Calculations on a Nb_Hf-V_O pair in monoclinic hafnia in P2_1/c (charge -2, spin 1/2, on the O site with 4 Hf at a mean 2.20 Å, about C1 symmetry) with DFT-HSE06 yield a net spin on all the Hf atoms of -0.01 electrons, a net spin on all the Nb atoms of 0.82 electrons and a net spin on all the O atoms of 0.19 electrons.